DFT results

Crystal  Symmetry  System  Method  Remark  Result
Sr2NiRh3O8  R-3m  -  r2SCAN  -  energy of formation -1.61 eV/atom
NaLiHgGeSe4  I-4  -  r2SCAN+rVV10  -  net moment 0.00 μB/atom
rhombohedral CaTaN$_2$  R$\bar{3}$m  -  PBEsol  -  volume 11.8 Å³/atom
tetragonal ordered CuTe$_{0.25}$S$_{0.75}$  I$\bar{4}$2m  -  r2SCAN+rVV10  -  shear modulus 16 GPa; Young's modulus 45 GPa
triclinic Ca$_4$CoHf$_5$Ti$_5$TaO$_{28}$  P1  -  r2SCAN+rVV10  the magnetic order is undecided  net moment 0.09 μB/atom
VB4  Pnnm  -  r2SCAN  -  shear modulus 244 GPa; Young's modulus 542 GPa
Zr$_2$AlC MAX phase  P6$_3$/mmc  -  r2SCAN  -  volume 17.4 Å³/atom
hexagonal InGaO$_3$  -  temperature: 300, bands: hse06, carriers: electrons, doping: 19  r2SCAN's bands fitted to HSE06's (with spin-orbit coupling)  -  band gap of the bands used, in HSE06 with spin-orbit coupling 3.28 eV
orthorhombic diarsenic triselenide  Pnma  -  r2SCAN+rVV10  -  net moment 0.00 μB/atom
cubic calcium monoaluminate  Fd$\bar{3}$m  -  HSE06  -  calculated least direct gap 6.29 eV
triclinic CNOF$_5$  P1  -  the Bethe-Salpeter equation for an X-ray absorption spectrum (on r2SCAN's bands)  -  cross-section at the first peak of the N K edge by the Bethe-Salpeter equation 8.16 Mb
(201)-oriented monoclinic MnFeSi$_2$ surface  P2$_1$  -  r2SCAN  -  surface energy 1.98 J/m2